With PET-OMat-S (machine-learned potential), we obtain for Cu6Y2Zr in P6/mmm, #191 an isotropic shear modulus μ (Hill approximation) of 18.66 GPa, an aggregate Young's modulus Y (VRH) of 52.09 GPa, an elastic tensor component C11 of 137.8 GPa, an elastic tensor component C12 of 102.4 GPa, an elastic tensor component C13 of 68.39 GPa and an elastic tensor component C33 of 75.74 GPa. With HSE06, we obtain for Ga2MoTi3 in Cmmm, #65 a formation energy from the elements of -0.5 eV/atom. Calculations on Al5Ni4Ti in P4/mmm, #123 ((001)-plane biaxial strain: -1%) with optB88-vdW yield an electronic DOS in a window of about ±0.2 eV centered on the Fermi energy of 0.491 states/eV per atom. With PBEsol, we obtain for CoFe2Ni4Pd in P4/mmm, #123 an elastic tensor component C44 of 141.8 GPa, a Poisson's ratio νH in the Hill approximation of 0.298, a longitudinal wave velocity of the polycrystalline aggregate of 6.099 km/s, a polycrystalline transverse sound velocity of 3.273 km/s and a Debye characteristic temperature from elastic data of 486.2 K. Calculations on CuCd2ScTe4 in Aem2 with HSE06 yield a configurational energy (I-42m ordering taken as zero) of 4.990 meV/atom. With rev-vdW-DF2, we obtain for AsClTe in P3m1, #156 a V/N of 27 Å³/atom. Calculations on Cu2HfMnS4 in Fmm2, #42 with HSE06 yield a formation energy from the elements of -1.0 eV/atom. Calculations on BAlN2 in Pca21 (+3% biaxial strain in the (001) plane, other dimensions held) with PBEsol yield a harmonic average of the effective mass of holes over crystal directions of 0.680 m_e, an E_strain of 29.34 meV/atom and a ⟨σ∥⟩ (tension positive) of 18.98 GPa.